GGA-PBEsol gives ZnBAlS$_{4}$ (space group I-4, #82) a softest optical mode frequency at q = 0 (negative if unstable) of 119.6 cm-1, a mean electronic dielectric constant ε$_{∞}$ of 5.773, a κ$_{l}$,avg (300 K) of 12.92 W/m-K, a lattice contribution to the thermal conductivity normal to the c axis at room temperature of 11.52 W/m-K, a lattice thermal conductivity κ$_{L}$ along c at room temperature of 15.70 W/m-K and an orientation-averaged phonon thermal conductivity at room temperature for isotopically pure material of 13.22 W/m-K.